First-principles data

Within transition-state theory on optB88-vdW//r2SCAN+rVV10, the reaction O-H* + AlHMe2 → O-AlMe2* + H2 (AlHMe2 = hydridodimethylaluminium) at a full inhibitor layer of (dimethylamino)trimethylsilane (bound by SiMe3(NMe2) + H* → SiC3H9* + C2H7N; 0.7 per nm²) on methyl-terminated amorphous SiO2 with residual OH (2.8 Si-CH3 and 1.4 OH per nm²), a model of SiOCH (10 Pa gas pressure, 1.45 nm² cell) (remark: not checked against measurements; one patch of a glass that a learned potential made; the slab may have a lower form; with estimated vibrations) is found to have an Arrhenius Ea of the reaction from the adsorbed state at 250 °C of 1.23 eV, a log k (base 10, k in s⁻¹) for the surface reaction from the adsorbed state at 250 °C of 1.4, a common logarithm of the rate coefficient for the reverse process (per second) at 250 °C of -5.0 and a log10 of the reactive sticking probability at 250 °C of -9.3.
The reaction Ru(EtCp)2 → C14H17Ru* + H* (by C-H scission; Ru(EtCp)2 = bis(ethylcyclopentadienyl)ruthenium) at a full inhibitor layer of pinacolborane (bound by HBpin → BC6H12O2* + ½ H2; 2.5 per nm²) on pristine Ru(0001) (10 Pa gas pressure, 1.57 nm² cell) was studied in transition-state theory on r2SCAN+rVV10 (remark: not checked against measurements; with estimated vibrations), where its Arrhenius Ea of the reaction from the adsorbed state at 250 °C equals 1.46 eV, its log₁₀ of the Arrhenius prefactor for the surface reaction starting from the adsorbed state, in s⁻¹, at 250 °C equals 12.8, its log k (base 10, k in s⁻¹) for the surface reaction from the adsorbed state at 250 °C equals -1.2, its common logarithm of the rate coefficient for the reverse process (per second) at 250 °C equals 6.5 and its log10 of the reactive sticking probability at 250 °C equals -14.3.
The reaction HfCp(NMe2)3 → C11H22HfN3* + H* (by C-H scission; HfCp(NMe2)3 = (cyclopentadienyl)tris(dimethylamido)hafnium) on pristine Cu(100) (10 Pa gas pressure, 1.01 nm² cell) was studied in transition-state theory on optB88-vdW//r2SCAN+rVV10 (remark: r2SCAN+rVV10 missed its lab check on sticking probabilities; crowded by its periodic images; the adsorbed molecule has a nearly broken bond), where its Arrhenius Ea of the reaction from the adsorbed state at 250 °C equals 1.17 eV and its log k (base 10, k in s⁻¹) for the surface reaction from the adsorbed state at 250 °C equals -0.9.
Within transition-state theory on rev-vdW-DF2//r2SCAN+rVV10, the reaction [C4H11O3Si]H* + MoO2Cl2 → [C4H11O3Si]MoO2Cl* + HCl at a full inhibitor layer of butyltrihydroxysilane (bound by Si(nBu)(OH)3 → SiC4H11O3* + ½ H2; 5.2 per nm²) on pristine Mo(110) (10 Pa gas pressure, 1.54 nm² cell) (remark: not checked against measurements; from a constrained structure, not a true saddle; the adsorbed precursor is ionized, so this holds only at about one per cell; the reference layer relaxed to a lower form; the top may be a constrained point on the way into the layer; with estimated vibrations) is found to have an Arrhenius Ea of the reaction from the adsorbed state at 400 °C of 1.63 eV and a log k (base 10, k in s⁻¹) for the surface reaction from the adsorbed state at 400 °C of -0.4.